How well do first-principles methods describe T-La2CuO4 (I4/mmm)?

### Lattice constant a
| source | value | notes |
|---|---|---|
| experiment | 3.778 Å | tetragonal K2NiF4 type |
| experiment | 3.81 Å | tetragonal |
| experiment | 3.77 Å | K2NiF4 type |
| LDA | 3.924 Å | calculated |
| r²SCAN | 3.78 Å | calculated |
| PBEsol | 3.758 Å | calculated |
| PBE | 3.814 Å | calculated |

### Néel temperature
| source | value | notes |
|---|---|---|
| experiment | 325 K | K2NiF4 type |
| experiment | 317 K | K2NiF4 type |
| r²SCAN linear response, Monte Carlo | 256 K | calculated |
| r²SCAN | 256 K | calculated |

### Lattice constant c
| source | value | notes |
|---|---|---|
| experiment | 13.093 Å | tetragonal K2NiF4 type |
| experiment | 13.18 Å | tetragonal |
| experiment | 13.19 Å | K2NiF4 type, oxygen excess delta, non-superconducting |
| PBEsol | 13.05 Å | calculated |
| r²SCAN | 13.17 Å | calculated |
| PBE | 13.17 Å | calculated |
| LDA | 12.41 Å | calculated |